| crystal | space group | case | theory | remark | result |
|---|---|---|---|---|---|
| Ni₅Al₃ | Cmmm | Vac_Ni center, with the a axis shorter than b | RPBE + transition-state theory with r2SCAN vibrations | the same calculation in r2SCAN missed its lab check on diffusion in compounds | log10 of the defect diffusion coefficient along the b axis in cm²/s at 300 °C -12.2 |
| fluorinated alpha-Al₂O₃(0001), 10.2 F/nm² | - | reaction Al(acac)* + 2 F* → Al vacancy + AlF2(acac)(g) at a top Al atom (originally bonded to 3 F and 3 O), in a rebuilt form of the surface, 1.37 nm² cell | r2SCAN+rVV10 | not checked against measurements; the starting site has a lower form; the surface has many rebuilt forms, and lower ones may exist | ΔE_des of the etch product 5.18 eV |
| gas-phase reaction Ti(OtBu)4 + H2O → Ti(OH)(OtBu)3 + tBuOH | - | - | PBE0-D3(BJ) | not checked against measurements; the barrier from the reactants' complex may be much higher | one-step barrier height in enthalpy at 298 K with respect to the free reactants 21.8 kJ mol⁻¹; activation entropy at 298 K and 1 bar for a single step, relative to separated reactants -177 J/(mol K) |
| Cu₂O(100) slab with 5.6 bridge-bonded OH per nm² (native Cu oxide model) | - | reaction Mo(cht)(CO)3 → Mo(cht)(CO)2* + CO (Mo(cht)(CO)3 = tricarbonyl(cycloheptatriene)molybdenum), 1.43 nm² cell, gas at 10 Pa | transition-state theory on HSE06-D3(BJ)//r2SCAN+rVV10 | r2SCAN+rVV10 missed its lab check on sticking probabilities | base-10 logarithm of the per-site net rate in s⁻¹ at 150 °C, assuming no competing reactions -8.6; base-10 logarithm of the per-site net rate in s⁻¹ at 250 °C, assuming no competing reactions -7.3; base-10 logarithm of the per-site net rate in s⁻¹ at 350 °C, assuming no competing reactions -6.4; base-10 logarithm of the per-site net rate in s⁻¹ at 450 °C, assuming no competing reactions -5.7 |
| CHC(O)O* → CO₂* + CH* on Ir(111) | - | - | harmonic transition-state theory on rev-vdW-DF2 | this method missed its lab check on barriers | log10 k_fwd (s⁻¹) at 200 °C 7.8; log10 k_fwd (s⁻¹) at 300 °C 8.8; log10 k_fwd (s⁻¹) at 400 °C 9.5; lg(k_rev/s⁻¹) at 300 °C, site-normalised, unit coverages 0.0 |
| first transition state in the aqueous cleavage of the Si-O bond of Si(OSiH3)2F-OSiH3 (a cluster model of SiO2) by HF with HCl | - | 3 further explicit waters, etchant at 1 mol/L, its parts already together, associative path; at this point: Si-F forms and H transfer | ωB97M-V/SMD//B3LYP-D4 | - | Si–O(leaving group) Wiberg bond index 0.75; IAO-derived charge of the silicon center 1.95 e; IAO partial charge of the leaving oxygen atom -1.00 e; Wiberg bond order (WBO) of the forming silicon–fluorine bond 0.21 |
| an isolated pair of neutral Sc and Bi atoms | - | lowest electronic state found, classical scattering by the repulsive part of the potential, by centre-of-mass energy | scalar-relativistic CCSD(T) | not checked against measurements | σMT(E = 100 eV) 5.18 Å²; σMT(E = 300 eV) 3.12 Å²; σMT(E = 1000 eV) 1.65 Å²; σMT(E = 3000 eV) 0.864 Å² |
| breakup of the free negative ion CFCl₂Br⁻ into CFCl₂⁻ and Br fragments | - | - | ωB97M-V//ωB97X-D3(BJ) | not checked against measurements | energy of dissociation at 0 K 1.63 eV |
| rhombohedral LaAlO3 | R-3c | vacancy of La, in its lowest form at each charge | HSE | rough, as the host's stress is far from linear; not checked against measurements | Ω_rel for q = -3 with EF at the valence-band maximum 0.1 Å^3; relaxation volume of the defect with charge -3, electron chemical potential at the CBM 4.5 Å^3; sensitivity of the defect formation energy to biaxial tensile strain in the (001) plane, charge state -3, electron chemical potential at the VBM 52 meV/%; strain sensitivity of the charged-state formation energy at the VBM, q = -3, uniaxial tensile stress along [100], signed per unit tensile strain 12 meV/% |
| CoSi₂ | Fm-3m | free-standing 1.13 nm thick (110) film, 6 atomic layers, with 5 O atoms/nm² adsorbed in an ordered layer on the top face, 300 K, current along [001] | RPBE on rescaled r2SCAN geometries | not checked against measurements | ballistic conductance normalised to width 6.33 G₀/nm; ballistic conductance per unit cross-sectional area 0.430 ×10¹⁵ S/m²; area-normalized ballistic conductance relative to bulk 0.546; (σ/τ)/(σ/τ)_bulk at equal constant τ 0.263; ballistic conductance ratio G/G_clean (same crystallographic direction) 1.17 |
| the aqueous cleavage of the Al-O bond of AlF2(H2O)-OAl(OH)2(H2O) (a cluster model of Al2O3) by HF2⁻ | - | 3 further explicit waters, etchant at 1 mol/L, a path on which the metal first binds the new group | r2SCAN-D4/SMD//B3LYP-D4 | this method missed its lab check; the metal has fewer neighbors than in many solids, so may react far more easily than its film; the metal may hold too few waters; ωB97M-V's barriers on metals are below measured ones; forms with a further bridge, which can be much lower, were left out | effective activation Gibbs energy at 25 °C (maximum rise above the lowest preceding minimum, reactants included) 28.1 kJ mol⁻¹; log10 of the per-bond transition state theory rate in s⁻¹ at 25 °C in 1 M etchant 7.9 |
| Mo(110), with half a layer of O in threefold hollows (2×1) | - | C atom (in C6H6Mo; bonded to H, 2 C and Mo; one of 6 alike) of reacted Mo(C6H6)2 (split into C6H6Mo (on Mo and O) and C6H6 (with no bond to the surface)), coverage 0.89 per nm² | RPBE ΔSCF on r2SCAN+rVV10 geometries | its lab check passed, but had no case like this; other products may be lower | C 1s BE (vs. EF, one-point calibration to experiment) 284.62 eV |
| wurtzite-type GaN with zinc substituted on 4.17% and tin on 4.17% of the cation sites | - | stress-free, one quasi-random Ga44Zn2Sn2N48 cell | HSE | not checked against measurements | open-circuit LA velocity along c, vL^D 7.99 km s⁻¹ |
| gas-phase dissociation RuI2(CO)3⁺ (rearranged) → RuI2(CO)2 + CO⁺ | - | - | ωB97M-V//ωB97X-D3(BJ) | not checked against measurements | energy of dissociation at 0 K 7.21 eV |
| bare W(110) slab | - | reaction [C2H5O]* + Hf(MeCp)2Me(OMe) → Me* + [C2H5O]Hf(MeCp)2(OMe) (Hf(MeCp)2Me(OMe) = methoxo(methyl)bis(methylcyclopentadienyl)hafnium) at a full inhibitor layer of ethanol (bound by EtOH → C2H5O* + ½ H2; 6.7 per nm²), 1.48 nm² cell | r2SCAN+rVV10 | not checked against measurements; a higher saddle may lie on the way; an inhibitor lifts off the surface, over an unknown barrier; includes a rearrangement of the surface; the top may be a constrained point on the way into the layer | ΔETS (vs. separated reactants) 2.42 eV |
| homogeneous gas reaction in which Pt(CH₃)₂ oxidatively adds H₂O to afford PtH(CH₃)₂(OH) | - | - | transition-state theory with Eckart tunneling on ωB97M-V//ωB97X-D3(BJ) | this method missed its lab check on rates; may be far slower at low pressure | log10(k∞/cm³ molecule⁻¹ s⁻¹) at 100 °C -23.9; log10(k∞/cm³ molecule⁻¹ s⁻¹) at 200 °C -21.6; log10(k∞/cm³ molecule⁻¹ s⁻¹) at 300 °C -20.1; log10(k∞/cm³ molecule⁻¹ s⁻¹) at 400 °C -18.9 |
| oxygen vacancy in amorphous In–Ga–Zn–O (In:Ga:Zn = 4:2:3) | - | mean over sites | DD-PBE0 | a learned potential made the glass; not checked against measurements; in r2SCAN it would probably ionise first at most sites; a larger cell would probably lower r2SCAN's barrier at most sites | lowest single-hop vacancy migration barrier, charge 0 1.80 eV |
| amorphous HfO2 with 6.7 F per nm² | - | ligand transfer F* + Zn(C2H5)2 → C2H5* + ZnF(C2H5), which hands C2H5 to a top Hf atom (originally bonded to 5 F and 1 O), 1.19 nm² cell | HSE06-D3(BJ)//r2SCAN+rVV10 | r2SCAN+rVV10 missed its lab check on barriers; a higher saddle may lie on the way; one patch of a glass that a learned potential made; the barrier may be largely the molecule's release from another site; the surface is metastable, as it has a lower form | activation energy from the adsorbed state 1.38 eV; apparent activation barrier relative to the separated reactants 0.11 eV; activation energy of the reverse reaction, measured from the adsorbed products 0.32 eV; overall energy barrier, desorption included (largest energy rise from any state to any later state) 2.25 eV |
| orthorhombic (Pca2_1) Hf₀.₅Zr₀.₅O₂(111) ferroelectric capacitor with Ru(0001) electrodes at zero bias | - | 10 cation planes thick, ordered alloy, hcp Ru strained to fit the film, abrupt single-domain model, polarization counted from cubic fluorite, planes counted from the interface that the polarization points away from | r2SCAN+rVV10 | not checked against measurements | average cation charge from Bader analysis in cation layer 7 2.67 e; average cation charge from Bader analysis in cation layer 8 2.67 e; average cation charge from Bader analysis in cation layer 9 2.67 e; average cation charge from Bader analysis in cation layer 10 2.52 e |
| a shorted capacitor of polar (Pca21) ZrO2 (001) between Mo(110) electrodes | - | 6 cation planes thick, bcc Mo strained to fit the film, abrupt single-domain model, polarization counted from cubic fluorite, planes counted from the interface that the polarization points away from | r2SCAN+rVV10 | not checked against measurements | DOS at the Fermi level in cation layer 1 0.090 per eV per cation; DOS at the Fermi level in cation layer 2 0.0055 per eV per cation; DOS at the Fermi level in cation layer 3 0.00034 per eV per cation; DOS at the Fermi level in cation layer 4 0.00065 per eV per cation; DOS at the Fermi level in cation layer 5 0.0077 per eV per cation; DOS at the Fermi level in cation layer 6 0.15 per eV per cation |
| reaction 2 MoOCl4(g) + 14/3 SiH3Cl(g) → MoSi2(s) + MoO2Cl2(g) + 8/3 SiCl4(g) + 7 H2(g) | - | - | CCSD(T) with measured sublimation enthalpies and rev-vdW-DF2's formation energy of the solid | - | ΔrH(298 K) -7.97 eV |
| Au₂ScAl | Fm-3m | - | HSE | not checked against measurements; the lattice has imaginary phonons at 295 K in one or more functionals | AFS (sum of spin-up and spin-down) 28.5 Å⁻²; average carrier speed at the Fermi level 9.34 ×10⁵ m/s; density of states at the Fermi level 0.387 states/(eV atom) |
| anatase TiO₂ co-doped with 2 La and 1 Mo on Ti sites per 8 formula units | - | lowest arrangement found, stress-free, space group P1 | DD-PBE0 on r2SCAN+rVV10 geometries | not checked against measurements; the anatase cell is probably only metastable; the anatase cell is partly reconstructed | calculated bandgap 3.81 eV |
| LiNbO3-type LiTaO₃ | - | Si_O center, with the pure elements as reservoirs | HSE | an unsure finite-size correction; not checked against measurements | formation energy with the Fermi level at midgap -0.32 eV; energetically most favorable charge state, Fermi level halfway between VBM and CBM 6 e; charge-state +6 formation energy (EF at the VB maximum) -16.78 eV |
| β-Si₃N₄(0001) surface without terminating groups | - | etch step CHF3(g) → CHF (on 1 N) + 2 F (each on 1 Si), with the surface's Si-N parted (CHF3 breaking its C-F bond), 1.50 nm² cell | r2SCAN+rVV10 | the surface is metastable, as it has a lower form | zero-point correction to the activation barrier (from the start of the path) -0.05 eV; zero-point correction to the barrier measured from the separated reactants -0.03 eV; ΔZPE of reaction, from isolated reactants to product 0.00 eV |
| clean W(110) vs. a-Si₃N₄ bearing 4.3 NH₂/nm² and 4.3 NH/nm² | - | initial uptake of Mo(CO)6 after the inhibitor butyltrihydroxysilane (100 Pa; a layer with a one-molecule gap in each cell wherever it stays), precursor at 10 Pa | transition-state theory on r2SCAN+rVV10 (no better than guessing on published processes) | this method missed its lab check on sticking probabilities; first steps on ideal surfaces, not a film's selectivity; one patch of a glass that a learned potential made; the limits are for a further step that takes 1 s or no time; the slab has a lower form; this approach missed its lab check on selectivity; uptake on Si3N4 may be too high; uptake on W(110) is rough | lower limit of log_10[R_uptake(W(110))/R_uptake(Si₃N₄)] at 150 °C -10.5; lower limit of log_10[R_uptake(W(110))/R_uptake(Si₃N₄)] at 250 °C -11.3; lower limit of log_10[R_uptake(W(110))/R_uptake(Si₃N₄)] at 350 °C -11.9; upper limit of log10(R_W(110)/R_Si₃N₄) for uptake at 150 °C -6.3; upper limit of log10(R_W(110)/R_Si₃N₄) for uptake at 250 °C -5.4; upper limit of log10(R_W(110)/R_Si₃N₄) for uptake at 350 °C -4.8 |
| the aqueous conversion of [RuF4(OH)(H2O)]²⁻ (octahedral, doublet) to [RuF4(OH)]²⁻ (square pyramidal, quartet) | - | balanced by liquid water | r2SCAN-D4/SMD//B3LYP-D4 with no outer waters | not checked against measurements | ΔG°(25 °C) 30.1 kJ mol⁻¹ |
| pseudomorphic Co/Zn(0001) | - | 1 monolayer | r2SCAN+rVV10 | - | Φ 5.33 eV; shortest distance between the first layer and substrate Zn atoms 2.58 Å; q_Bader per atom (first layer) -0.04 e; abs(μ_spin) per atom (Hirshfeld, top layer) 1.85 μ_B; εd − EF (top layer) -1.66 eV |
| the aqueous conversion of [Ti(C6H5O7)(OH)3]²⁻ (distorted octahedral, singlet, ligand bound by 1 alcohol O and 2 carboxyl O, protonated at carboxyl O) to [Ti(C6H5O7)(OH)3]²⁻ (octahedral, singlet, ligand bound by 1 alcohol OH and 2 carboxyl O, protonated at coordinated alcohol O) | - | ligand, in any protonation state: citrate | LC-ωPBE-D3(BJ)/SMD//B3LYP-D4 with no outer waters | not checked against measurements | ΔG°(25 °C) 2.9 kJ mol⁻¹ |
| the reaction Ru(CH2CHCHCH)(CO)3* → Ru(CO)3* + CH2CHCHCH* on Ru(0001) | - | - | harmonic transition-state theory on RPBE//rev-vdW-DF2 | the barrier may be far too high, as the path may not begin at the reactant's lowest pose | log10 k_fwd (s⁻¹) at 200 °C 11.7; log10 k_fwd (s⁻¹) at 300 °C 12.1; log10 k_fwd (s⁻¹) at 400 °C 12.4; lg(k_rev/s⁻¹) at 300 °C, site-normalised, unit coverages 10.2 |
| Ge | Fd-3m | S on Ge's site at the coherent twin boundary on (111), charge 0 | r2SCAN (VASP) | - | Bader charge of S at the site nearest the fault plane -0.8 e; closest sulfur–germanium contact at the position nearest the plane of the fault 2.368 Å; off-site shift Δr(S) at the site closest to the fault 1.07 Å; Bader charge on S in the bulk-like region far from the fault -0.8 e; shortest S–Ge bond length far from the fault 2.386 Å; S off-site displacement (far from the fault plane) 1.05 Å |
| hydroxylated monoclinic ZrO2(-111), with 4.5 bridging OH per nm² | - | C atom (bonded to 2 C and O) of intact adsorbed acetylacetone (enol), coverage 0.75 per nm² | r2SCAN+rVV10 | at best metastable, as a reacted form is lower; a bond of the surface opens | shortest C–C bond length 1.35 Å; C-C bond length (max) 1.49 Å; interatomic distance between bonded C and O atoms 1.36 Å; perpendicular height above the outermost heavy atom of the adsorbate-free substrate 1.7 Å |